Compound & Symmetry & Case & Functional & Remark & Result & experiment \\
\hline
Ga2Al2Te5Se & P1 & - & evGW0@r²SCAN & - & calculated bandgap energy 1.82 eV & - \\
LiBeSb & Cmc2$_1$ & Cd atom occupying a Li lattice site, 1 in 8 & r²SCAN+SOC & - & calculated E$_{gap}$ (HOMO-LUMO) 0.000 eV & - \\
IrPd$_3$As$_8$(0001) & R$\bar{3}$ & 10.4 Å film & MGGAC & - & vacuum work function 5.09 eV & - \\
Cs$_2$NaScH$_6$(110) & Fm$\bar{3}$m & 6.3 Å film & WC & - & VBM depth below vacuum 4.48 eV & - \\
ZrTeS$_4$ & C2/m & - & PET-MAD-S 1.6+D3(BJ) (machine-learned potential) & - & G$_{Hill}$ 20.98 GPa; polycrystalline Young's modulus (Hill) 51.56 GPa; VRH Poisson's ratio 0.229 & - \\
alpha-MoB$_2$ & P6/mmm & - & r2SCAN meta-GGA & - & cell length a 3.017 Å; c 3.324 Å & a = 3.026, c = 3.12 Å (C32, 75 at% B) \\
SnGeSi4N8 & Pm & - & MACE-MPA-0 (machine-learned potential) & - & G$_{Hill}$ 76.21 GPa; polycrystalline Young's modulus (Hill) 200.7 GPa; max. Γ phonon freq. (computed cell) 971.3 cm^-1; GeSi$_2$N$_4$–SnSi$_2$N$_4$ mixing energy (P21/m endmembers as reference) 23.81 meV/atom; VRH Poisson's ratio 0.317; Vickers hardness (empirical model) 11.51 GPa & - \\
Pd$_5$NiGeSi$_2$(010) & Amm2 & 11.3 Å film & HSE03 & - & electronic DOS in a window of about ±0.2 eV centered on the Fermi energy 0.209 states/eV per atom & - \\
PtAu$_2$ & I4/mmm & neutral vacant Pt site, 27-atom cell, Au-rich & mBEEF & doubtful: it includes the strain energy of another functional's geometry & defect formation enthalpy ΔH$_f$ 0.60 eV & - \\
Y4Sc3 & I4/mmm & (101) surface, 10.2 Å film & HSE06 hybrid DFT & - & vacuum work function 3.22 eV & - \\
FeMn2S4 & Cm & Ge substituting for Mn (6-fold site), 1 in 8 & HSE12 & - & total spin moment m$_s$ of the cell 3 μ_B; highest spin moment of any atom 4.192 μ_B & - \\
Mg$_2$ZnO$_3$(110) & Cmc2$_1$ & 9.8 Å film & HSE06 hybrid DFT & - & E$_{vac}$ − E$_{CBM}$ 2.74 eV & - \\
AgNi2GaF8 & Cmmm & (010) surface, 10.1 Å film & HISS & - & highest spin moment of any atom 1.819 μ_B & - \\
CoSeBr & Pmmn & two-dimensional structure, 1 layer & PBEsol+DMFT & - & largest long-lived d-shell local moment in the paramagnetic state 0.164 μ_B; largest instantaneous d-electron local moment 1.358 μ_B; effective mass enhancement 1.543 & - \\
YHf$_2$Zr$_3$N$_6$(100) & C2/m & 13.7 Å film & HISS & - & electronic DOS in a window of about ±0.2 eV centered on the Fermi energy 0.222 states/eV per atom & - \\
C40 TiSi$_2$ & P6$_2$22 & - & BEEF-vdW & - & electronic DOS in a window of about ±0.4 eV centered on the Fermi energy 0.436 states/eV per atom & - \\
SnMoSe4 & - & Br substituting for Se (next to 2 Mo and 1 Sn) in a sheet, 1 in 24 & r2SCAN meta-GGA & doubtful & vacuum work function 5.54 eV & - \\
Fe$_5$O$_8$(110) & C2/m & 14.3 Å film & DFT (PBEsol) & - & electronic DOS in a window of about ±0.2 eV centered on the Fermi energy 0.619 states/eV per atom; spin polarization around the Fermi energy -84.47 %; highest spin moment of any atom 3.557 μ_B & - \\
CoIr5Cu2Al6 & Pm & - & r2SCAN meta-GGA & - & electronic DOS in a window of about ±0.4 eV centered on the Fermi energy 0.560 states/eV per atom; spin polarization around the Fermi energy -14.35 %; highest spin moment of any atom 1.827 μ_B & - \\
TlCuSe & P4/nmm & two-dimensional structure, 2 layers & r²SCAN+rVV10 & - & E$_{vac}$ − E$_{CBM}$ 2.73 eV & - \\
CsVMo$_2$O$_8$(10$\bar{1}$0) & P$\bar{3}$m1 & 4.9 Å film & PBEsol+SOC & - & highest spin moment of any atom 0.700 μ_B; highest atom-resolved orbital moment m$_L$ in absolute value 0.003 μ_B & - \\
ordered Ga$_{0.8}$Al$_{0.2}$P$_{0.6}$As$_{0.4}$ & R3m & - & HSE06 hybrid DFT & - & calculated bandgap energy 2.02 eV & - \\
ordered LaAs$_{0.5}$Sb$_{0.5}$ & - & (110)-oriented slab, about 9 Å thick ({100} on the underlying cubic axes), with Sc for the outermost La & DFT (PBEsol) & - & vacuum work function 4.55 eV & - \\
HfIrSn & - & (110) film, about 9 Å thick & DFT (PBEsol) & - & vacuum work function 4.14 eV & - \\